| compound | case | functional | remark | surface stress f_xx (x along the 7.55 Å cell edge, tensile > 0) [N/m] | surface stress in the in-plane direction orthogonal to the 7.55 Å edge of the surface cell (positive values tensile) [N/m] | shear surface stress along the 7.55 Å cell edge (absolute value) [N/m] |
|---|---|---|---|---|---|---|
| a free-standing (001) film of 6 cation layers cut from anatase (I41/amd) TiO2 | 2×2 cell, with 1 H2O taken up on each face per 57 Å² cell | r2SCAN+rVV10 | not checked against measurements | 0.06 | 2.16 | 0.00 |